{"compound": "alpha-Al2O3", "system": "N_O–Ga_Al pair, charge 0, spin 1/2, about C1 symmetry, nucleus: Al with 5 O at 1.84 to 2.02 Å and 1 N at 2.03 Å, 2.03 Å from the atom with the most spin", "method": "HSE06", "remark": "the isotropic part lacks core polarization", "smallest-magnitude principal component of A(²⁷Al) [MHz]": -0.76, "intermediate-magnitude principal component of A(²⁷Al) [MHz]": -0.83, "largest-magnitude principal value of the ²⁷Al hyperfine tensor [MHz]": 10.0}
{"compound": "wurtzite AlN", "space_group": "P63mc", "system": "B on Al's site next to a vacancy of Al, charge -1, spin 1, about C1 symmetry, nucleus: Al with 4 N at 1.87 to 1.93 Å, 4.72 Å from the atom with the most spin", "method": "HSE06", "remark": "the isotropic part lacks core polarization", "smallest-magnitude principal component of A(²⁷Al) [MHz]": -12.7, "intermediate-magnitude principal component of A(²⁷Al) [MHz]": -14.0, "largest-magnitude principal value of the ²⁷Al hyperfine tensor [MHz]": -14.2}